r²SCAN predicts that RuRe₃O₁₂ in #150 has an average volume per atom of 22.5 Å³/atom.
r2SCAN+rVV10 predicts that Y(OH)F₂·H₂O in #62 has an average volume per atom of 8.9 Å³/atom.